Calculated properties

Cd2Hg3STe4 (Cm), uniaxial strain ε = -2.4% along [010] by Stillinger-Weber (force field) (remark: without LO-TO splitting) → highest optical phonon frequency at Γ 332 cm^-1
K2TaBiO6 (Fm-3m) by MACE-MPA-0 (machine-learned potential) → ΔHf -2.03 eV/atom
Nb3IrNi2 (P4/mmm) by SOGGA → calculated band gap 0.00 eV
Yb2Ag3RuSi4 (C222) by r2SCAN → mean atomic volume 17.8 Å³ per atom